DFT results

RPBE//rev-vdW-DF2 run on W(CH3)6/O3 process for W, W(CH3)6(g) + 12 O3(g) → W(s) + 6 CO2(g) + 9 H2(g) + 12 O2(g) (remark: this method missed its lab check, putting depositions too far uphill) finished: electronic reaction energy = -41.78 eV, reaction free energy with each gas at 1 bar (200 °C) = -51.50 eV, reaction free energy with each gas at 1 bar (300 °C) = -53.27 eV, reaction free energy with each gas at 1 bar (400 °C) = -55.02 eV
ωB97M-V/SMD//B3LYP-D4 run on aqueous cleavage of the Si-O bond of Si-OH at a bridgehead of the cage Si(OSiH2O)3SiH (a cluster model of SiO2) by water, 3 additional explicit water molecules, pure water, associative mechanism (remark: this method missed its lab check) finished: Gibbs energy of the reactant complex relative to the separated reactants (25 °C) = 17.5 kJ/mol, Gibbs energy of the first intermediate relative to the separated reactants (adduct, 25 °C) = 49.9 kJ/mol, Gibbs energy of the second intermediate relative to the separated reactants (adduct, 25 °C) = 85.9 kJ/mol, Gibbs energy of the third intermediate relative to the separated reactants (adduct, 25 °C) = 47.2 kJ/mol, Gibbs energy of the fourth transition state relative to the separated reactants (Si-O breaks, 25 °C) = 48.6 kJ/mol, Gibbs energy of the product complex relative to the separated reactants (25 °C) = 17.7 kJ/mol
r²SCAN run on hexagonal AlN (P6_3mc), cleavage fracture on a (10-10) plane decorated with Zn_Al substitutional defects, wurtzite-type, 1 Zn per 4 planar primitive cells (1.62 at./nm²), electrically neutral cell, fracture through the 1.79 Å gap between atomic planes, Al and N in the outermost layer of each face finished: largest atomic magnetic moment (rigidly separated, far apart) = 0.54 μB
r2SCAN on HSE06 geometries run on bixbyite In2O3, Mo incorporated on the In sublattice complexed with interstitial F, charge +1, spin 1/2, on the In site with 6 O at a mean 2.19 Å, about C1 symmetry, nucleus: In with 6 O at 2.12 to 2.25 Å, 3.37 Å from the atom with the most spin finished: quadrupole coupling eQVzz/h of ¹¹⁵In = 124 MHz, net spin on the atom (in its Voronoi cell) = 0.005 electrons
r2SCAN+rVV10 run on a free-standing (100) film of 6 cation layers cut from antipolar orthorhombic (Pbca) Hf0.5Zr0.5O2, indexed on a 10.0 × 5.2 × 5.1 Å cell, Hf and Zr in alternate planes, with 2 × (O added as a peroxide) on each face per 27 Å² cell (remark: not checked against measurements) finished: mean bond length in cation layer 1 (counted from the surface, mean of both faces) = 2.106 Å, mean bond length in cation layer 2 (counted from the surface, mean of both faces) = 2.138 Å, mean bond length in cation layer 3 (counted from the surface, mean of both faces) = 2.140 Å
r2SCAN on r2SCAN+rVV10 geometries run on bare Al(111) surface, surface Al atom (bonded to 9 Al, and to C of the adsorbate; 0.1 Å above the adsorbate-free surface's top heavy atom) beside reacted hexafluorobutadiene (split into 2 × F (on Al) and C4F4 (on Al)), θ = 0.91 nm⁻² (remark: other products may be lower) finished: Bader charge of Al (ground state) = 0.79 e, Bader charge of Al (with the core hole, counting its charge) = -0.38 e
rev-vdW-DF2 run on Pt-for-P substitution in suspended monolayer black phosphorus finished: most stable charge with Fermi level in mid gap = 0.00 e
HSE06 run on tetragonal ordered In0.5Al0.5P (P-4m2), Re incorporated on the Al sublattice finished: distance from the Re atom to its nearest neighbour, P (charge -1) = 2.31 Å, displacement of the Re atom from the lattice site (charge -1) = 0.13 Å
RPBE//r2SCAN+rVV10 run on (2×1)-reconstructed Ge(100) surface with each dimer atom capped by a single H, etch step (*Ge)2(*GeH)GeF + HF(g) + H2O(g) → (*Ge)2GeF2 + *GeH2 + H2O(g) (HF breaking the Ge-Ge dimer bond, with H2O as the proton's relay), simulation box with 1.28 nm² in-plane area (remark: r2SCAN+rVV10 missed its lab check on barriers) finished: activation barrier (from the adsorbed state) = 1.36 eV
PBEsol run on hydroxylated (101) face of α-cristobalite SiO2 with 4.9 OH nm⁻² present as single silanols, band of the bend of OH bonded to Si (mixed with the Si-O stretch of OH bonded to Si; motion of the slab's own bonds; one mode per cell) at the reacting site after the step O-MoOCl3* + H2S → O-MoOCl2(SH)* + HCl (earlier: MoOCl4 binds at O-H and loses Cl as HCl), computational cell 1.6 nm² in area (remark: not checked against measurements; the product may have lower forms; less sure, as it couples to atoms that were held; rough, from few k-points) finished: infrared intensity (per cell, summed over both in-plane directions) = 520 km/mol
HSE06 on r2SCAN geometries run on excess Mo atom in non-crystalline ZrO2, q = +6, midgap Fermi level, mean over the most stable site in each supercell (remark: not checked against measurements; a learned potential made the glass; this method may prefer other sites) finished: solution energy (against a free Mo atom) = -5.54 eV
RPBE+D4 run on F at the coincidence interface of Mo(110) with two sheets of graphene, 1 solute per 1.12 nm², 16:22 surface-cell coincidence, twist 6.2°, graphene strain -0.1% and -2.6% (remark: the same calculation in r2SCAN missed its lab check; an idealized interface, with no sites tried inside the graphene; its dispersion energy is unsure; its electronic state is unsure) finished: Rice-Wang change in the work of separation per solute atom (negative if embrittling) (solute on the Mo fracture surface) = -1.43 eV
r²SCAN run on NbN (Fm-3m), under a constant hydrostatic pressure of 8 GPa, in tension along [111], other stresses relaxed, stress and strain counted from the hydrostatic state (remark: in r2SCAN the structure is unstable, or nearly so, even before it's strained) finished: volume change (at 55% tensile strain) = 25.9 %, volume change (at 57.5% tensile strain) = 27.6 %, volume change (at 60% tensile strain) = 29.0 %
LAK on r2SCAN geometries run on amorphous Ga-Zn oxide (Ga:Zn = 5:1), O atom (bonded to 3 Ga; 2.56 Å from the defect) at interstitial H (charge -1; as H on metal; nearest metals Ga at 1.5 Å, Ga at 2.7 Å, Ga at 2.8 Å, Ga at 3.2 Å and Zn at 3.4 Å) (remark: such values missed their lab check; a learned potential made the glass; usually not the lowest form at this charge) finished: quadrupole coupling C_Q of ¹⁷O = 6.54 MHz
PBEsol run on polar Pca2₁ ZrO2 with cation-site fractions of 6.25% Ca and 12.5% Nb, 0 GPa, Zr26Nb4Ca2O64 quasirandom supercell, single configuration, single domain, 1-axis on the long axis, 3-axis on the polarization vector as defined from cubic fluorite (remark: not checked against measurements) finished: elastic constant C44 = 73 GPa, elastic constant C55 = 72 GPa, elastic constant C66 = 107 GPa
LAK ΔSCF on r2SCAN geometries run on Mo(110)/m-HfO2(010)/Mo(110) stack with 5.6 extra O atoms per nm², O atom (bonded to 1 Mo at 1.93 Å and 1 Hf at 1.98 Å with an angle of 111°; 2.4 Å from the defect's centre; 2.0 Å into the monoclinic HfO2(010) from the electrode's outer plane) at interstitial H (4.1 Å into the monoclinic HfO2(010) from the electrode's outer plane) in a stack (remark: atoms' shifts narrowly missed their lab check; one small model of the interface; includes a wider rearrangement of the stack; atoms move off their sites) finished: core-level O 1s binding-energy shift (relative to the same atom without the defect) = -1.34 eV
LAK on r2SCAN geometries run on amorphous 5:1:3 indium-gallium-zinc oxide, In atom (bonded to 6 O; to 5 O without the defect; 3.19 Å from the defect) at an O vacancy holding one H (charge -1; as H on metal; the missing O was bonded to 2 In and 2 Zn; nearest metals In at 1.6 Å, In at 2.0 Å, Zn at 2.1 Å, Zn at 3.2 Å and Zn at 3.5 Å) (remark: such values missed their lab check, which had only other elements; a learned potential made the glass; metals trap two of the electrons, and in HSE06 such forms are almost never as stable as charge +1) finished: quadrupole coupling C_Q of ¹¹⁵In = -210 MHz
rev-vdW-DF2 run on saddle point for F diffusing into stepped Rh(211), 5.6 F/nm² (4/cell), weakest-bound adatom, surface ↔ subsurface (≤ 2.15 Å deep), most stable site of each, rest on the surface (remark: the saddle leads to a state with a displaced host atom) finished: height of F above the clean surface's top atoms = -1.93 Å, distance from F to the nearest Rh = 2.05 Å, distance from F to the nearest other F of the layer = 4.70 Å, Bader charge of F = -0.63 e
r²SCAN run on interstitial B at the coincidence interface of Si-terminated CoSi2(111) with β-Si3N4(0001), one solute atom per 0.49 nm², matched at 4:1 surface cells, rotated by 0°, Si3N4 strained by -1.2% and -1.2% (remark: not checked against measurements; an idealized interface, with no sites tried inside the Si3N4; it's nearly two separate defects in one place; depends on the coverage, as the cell is narrow) finished: segregation energy from its most stable form, which pushes one Co off its site into an interstice, in bulk CoSi2 (negative if bound) (most stable site) = -0.03 eV
r2SCAN+rVV10 run on 2H-MoSe2, Pd incorporated on the Mo sublattice (remark: this charge state isn't settled) finished: Bader charge of the Pd atom (defect charge +1) = 0.12 e, Bader charge of the Pd atom (defect charge 0) = 0.12 e, Bader charge of the Pd atom (defect charge -2) = 0.12 e
r2SCAN molecular dynamics run on BN, recoiling N atom, hexagonal BN structure, bonded to 3 B, 192-atom cell at 0 K, at r2SCAN+rVV10's lattice, kicked about 3° off [-1010], 3° from pointing at a bonded neighbour, on a line that passes 0.1 Å from the B atom 1.4 Å ahead, one trajectory after a recoil of 88.7 eV finished: distance of the struck atom from its site (at 291.76 fs) = 0.04 Å
TASK on r2SCAN geometries run on 3.0×10²¹ cm⁻³ Pb-doped SiC (polytype 4H, P63mc, C-site dopant fraction 6.25%), charge-neutral periodic doping, hexagonal site bonded to 4 silicon atoms, cell fixed to the undoped r2SCAN lattice, dopant site symmetry 3m, no spin-orbit interaction (remark: not checked against measurements; the structure may be peculiar to so small a cell; another form is close in energy, and other methods may prefer it; the doped cell is a semimetal) finished: theoretical mean energy of the second-lowest Pb p level in the gap (above the valence band edge) = 2.85 eV, theoretical bottom of the second-lowest Pb p level in the gap (above the valence band edge) = 2.63 eV, theoretical top of the second-lowest Pb p level in the gap (above the valence band edge) = 3.09 eV, filling of the second-lowest Pb p level in the gap = 14 %, share on Pb of the second-lowest Pb p level in the gap = 38 %
r²SCAN run on cubic CoSi2 (Fm-3m), free-standing (110) slab, 1.13 nm thick,, thickness: 6 atomic layers, top-side adsorbate: ordered H at 5 atoms/nm², temperature: 300 K, transport direction: [001] (remark: not checked against measurements) finished: ballistic conductance per width = 5.48 G₀/nm, ballistic conductance per cross-sectional area = 0.377 ×10¹⁵ S/m², ratio to the bulk's ballistic conductance per area = 0.475, ratio to the bulk's conductivity (at the same constant relaxation time) = 0.195, ratio to the clean film's ballistic conductance (along the same crystal direction) = 1.00
rev-vdW-DF2 run on pristine Mo(110), band of the antisymmetric Mo-O stretch of OH bonded to three Mo (one mode per cell) at the reacting site after the step H2O → OH* + H* (H2O dissociates at a bond to H), computational cell 1.1 nm² in area (remark: such values missed their lab check in r2SCAN+rVV10; the product may have lower forms) finished: harmonic wavenumber = 302 cm-1
transition-state theory with Eckart tunneling on PBE0-D3(BJ)//ωB97X-D3(BJ) run on gas-phase ligand-exchange reaction RuOF4 + TiCl4 → RuOClF3 + TiCl3F (remark: not checked against measurements) finished: log10 of the rate constant in cm³ molecule⁻¹ s⁻¹ (100 °C, high-pressure limit) = -17.1, log10 of the rate constant in cm³ molecule⁻¹ s⁻¹ (200 °C, high-pressure limit) = -16.5, log10 of the rate constant in cm³ molecule⁻¹ s⁻¹ (300 °C, high-pressure limit) = -16.1, log10 of the rate constant in cm³ molecule⁻¹ s⁻¹ (400 °C, high-pressure limit) = -15.8
r²SCAN run on baddeleyite-type HfO2, C incorporated on the O sublattice complexed with La incorporated on the Hf sublattice, charge -1, at a 4-fold site of O, C1 symmetry, local vibrational mode: the only one, an asymmetric Hf-C-Hf stretch finished: share of the mode's kinetic energy (on the defect's C) = 0.84
r²SCAN run on ZB GaAs, S incorporated on the As sublattice complexed with interstitial H, charge 0, C3v symmetry, local vibrational mode: the highest of 4, mainly a stretch of Ga-H finished: isotope shift of the harmonic wavenumber (D in place of the defect's H) = -499.3 cm-1, harmonic H/D wavenumber ratio (D in place of the defect's H) = 1.407
r2SCAN-D4/SMD//B3LYP-D4 with 12 explicit outer waters run on complexation equilibrium [Cu(H2O)6]²⁺ + C6H12NO4⁻ ⇌ [Cu(C6H12NO4)(H2O)2]⁺ + 4 H2O in water, ligand, in any protonation state: bicinate (remark: the same calculation in ωB97M-V/SMD missed its lab check; the method's mean absolute error on like measurements is 2.9 log units) finished: log10 of the binding constant at 25 °C = 16.3
r²SCAN run on TiO2 (P42/mnm), cleavage on the (101) plane, rutile-type structure, cut between atomic planes 0.97 Å apart, with O outermost on both sides finished: rigid separation energy (at a rigid opening of 0.15 Å) = 0.198 J/m², rigid separation energy (at a rigid opening of 0.3 Å) = 0.627 J/m², rigid separation energy (at a rigid opening of 0.41 Å) = 0.993 J/m², rigid separation energy (at a rigid opening of 0.45 Å) = 1.128 J/m², rigid separation energy (at a rigid opening of 0.6 Å) = 1.617 J/m², rigid separation energy (at a rigid opening of 0.8 Å) = 2.188 J/m²
LDA run on polar orthorhombic (Pca21) HfO2 with N on 3.12% of the anion sites and compensating vacancies on 1.56% of the O sites, (001) film at 0% biaxial strain, Hf32O61N2 cell (remark: not checked against measurements) finished: lattice constant a = 5.178 Å, lattice constant b = 4.980 Å, lattice constant c = 5.016 Å
RPBE//rev-vdW-DF2 run on the reaction Ni(EtCp)2* → Ni(cyclo[C(CHCH3)CHCHCHCH])(EtCp)* + H* on Al-terminated NiAl(100) (remark: this method puts whole depositions too far uphill; a bond is so stretched that an adsorbate may be little more than its pieces) finished: reaction energy (each species adsorbed separately) = -2.22 eV
ωB97M-V/SMD//B3LYP-D4 run on the aqueous cleavage of the B-O bond of B(OH)2-OSi(OH)3 (a cluster model of borosilicate glass) by HF, 2 further explicit waters, etchant at 1 mol/L, associative path (remark: this method missed its lab check; the change with temperature is unreliable) finished: Gibbs energy barrier at 80 °C (largest rise from the reactants or any minimum reached first) = 68.8 kJ/mol, log10 of the Eyring rate per bond in s⁻¹ (80 °C, 1 mol/L of etchant) = 2.7